DFT results

formula & symmetry & case & functional & remark & result \\
\hline
Zr$_{2}$Sn & P6$_{3}$/mmc & Mo$_{\mathrm{Zr}}$ (11-fold site), on 1 of 24 sublattice sites & r2SCAN+SOC & doubtful: it includes the strain energy of another functional's geometry & substitution energy 1.89 eV \\
ε-InSe & - & - & LDA & - & calculated HOMO-LUMO gap 0.170 eV \\
SrNiCu2 & R3m & neutral C interstitial, 32-atom cell, from the pure elements & r²SCAN & - & defect formation enthalpy ΔH$_{f}$ 1.57 eV \\
BiSbSTe$_{2}$ & Cm & - & rSCAN & doubtful: it includes the strain energy of another functional's geometry & ΔH$_{f}$ -0.20 eV/atom \\